An O atom (bonded to 1 In, 1 Ga and 2 Zn at 1.84 to 2.23 Å) in InGaZnO4 (amorphous, low density, 5.53 g/cm³) (pristine structure from quench run 2) was studied in HSE06 on r2SCAN geometries (remark: such values missed their lab check; a learned potential made the glass), where its nuclear quadrupole coupling constant C_Q of ¹⁷O equals 2.05 MHz.